{"compound": "PtNiTe4", "space_group": "C2/m, #12", "method": "rVV10", "bulk modulus [GPa]": 53}
{"compound": "MgGeAs2", "space_group": "Pna21, #33", "method": "PET-MAD-S 1.6 (machine-learned potential)", "bulk modulus [GPa]": 57}
{"compound": "Ta4CSb2P", "space_group": "P-3m1", "method": "PET-OMat-S (machine-learned potential)", "bulk modulus [GPa]": 164}
{"compound": "SrIr2As2", "space_group": "I4/mmm, #139", "method": "PET-MAD-S 1.6 (machine-learned potential)", "bulk modulus [GPa]": 89}